| crystal | space group | case | method | remark | result |
|---|---|---|---|---|---|
| GaN | P63mc | O on N's site at the threading mixed (a+c) dislocation, Burgers vector 1/3⟨11-23⟩, line along [0001], glide plane (1-100), lowest core structure found, one defect per 10.4 Å of line | r²SCAN | this method missed its lab check in Si; may not be converged with the cell's size; the clean core glided as it trapped holes | binding energy to the dislocation (positive = attractive) at a Fermi level 0.5 eV above the VBM 1.32 eV; binding energy to the dislocation (positive = attractive) at a Fermi level 1.99 eV above the VBM 1.67 eV |
| 4H-silicon carbide | - | V_C, at the k site of C, total magnetic moment 0 μ_B for q = +2 and 1 μ_B for q = +1 | DD-r²SCAN | such values missed their lab check | emission linewidth at 0 K for hole capture by the +1 charge state 0.43 eV |